First-principles data

trigonal CdS$_{2}$Se$_{2}$Zn$_{3}$ [P3m1] / PBE+D3 / volume per atom 22 Å3/atom
tetragonal HfO$_{9}$Sr$_{3}$Ti$_{2}$ [P4/mmm] / DFT (r2SCAN) / theoretical E$_{gap}$ 2.2 eV
monoclinic Hf$_{2}$N$_{3}$Ti [C2/m], uniaxially strained by +3.6% along [001] / PET-OMAD-S (machine-learned potential) / strain-induced change in total energy 14.41 meV atom⁻¹ / uniaxial stress (tension positive) 11.60 GPa
tetragonal Co$_{2}$PdPtSi$_{2}$ [P-4m2], uniaxially strained by +3% along [001] / DFT (PBE) / near-Fermi-level density of states (DOS, window half-width ≈ 0.2 eV) 0.540 states/eV per atom / strain-induced change in total energy 9.156 meV atom⁻¹ / uniaxial stress (tension positive) 7.032 GPa
orthorhombic ordered NbAs$_{0.5}$P$_{0.5}$ [Imm2], under biaxial strain of -0.5% in the (001) plane / PET-MAD-S 1.6 (machine-learned potential) / volume per atom 17 Å3/atom
KLiTa2O6 [R3], -1.5% biaxial strain in the (0001) plane / DFT (LDA) / theoretical E$_{gap}$ 2.9 eV
CaMgSn2 [P4/mmm], on the lattice of CaZnSn2 / DFT (PBEsol) (remark: doubtful) / average electron speed at the Fermi level 6.805 10⁵ m/s
monoclinic ordered PtGe$_{0.25}$Si$_{0.75}$ [Pm] / DFT (PBEsol) / enthalpy of formation -0.7 eV per atom
CrNiTi2O6 [R3] / PET-OMat-S (machine-learned potential) (remark: not the ground state; without LO-TO splitting) / maximum zone-center phonon frequency (no LO-TO splitting) 668 cm^-1
Ba2BiTaO6 [Pmm2] / DFT (PBE) (remark: doubtful: it includes the strain energy of another functional's geometry) / enthalpy of formation -2.4 eV per atom
AuSbBiBr [P3m1], at 2 GPa / DFT (PBE) / volume per atom 28 Å3/atom
tetragonal N$_{2}$SeTh$_{2}$ [I4/mmm], in the Th$_{2}$N$_{2}$Te lattice / DFT (r2SCAN) (remark: doubtful: two programs disagree under PBEsol) / birefringence (n$_{e}$ − n$_{o}$) -0.207
GaIn4AlTe6, ultrathin sheet / HSE06@PBE (remark: doubtful) / CBM depth below vacuum 3.7 eV
cubic C$_{4}$HfTa$_{3}$ [Pm-3m], at 2.5 gigapascals / RPBE (remark: doubtful) / near-Fermi-level density of states (DOS, window half-width ≈ 0.2 eV) 0.287 states/eV per atom
rhombohedral ordered GaP$_{0.4}$As$_{0.6}$ [R3m], under biaxial strain of -3% in the (0001) plane / DFT (PBEsol) / unit cell dimension a 3.821 Å / lattice constant c 48.94 Å / density 5.116 g cm⁻³ / mean nearest-neighbour distance 2.364 Å / shortest bond length from As to its first coordination sphere 2.384 Å / d$_{max}$ from As to its first coordination shell 2.443 Å
hexagonal La$_{2}$O$_{3}$ [P6/mmm], input structure in space group P-62m / DFT (PBEsol) / minimum optical phonon frequency ω$_{min}$ at the Γ point (imaginary modes negative) 73.86 cm^-1 / mean clamped-ion dielectric constant 3.723; vs expt.: La2O3 (P-3m1): electronic permittivity 4 (from refractive index squared)